Calculations on a sheet of Fe4S2TeSe with DFT-PBEsol (remark: doubtful: the cell and its end members may not have kept one structure) yield an E_mix (reference: Fe2SSe and Fe2STe sheets of the same type) of -0.81 meV atom⁻¹.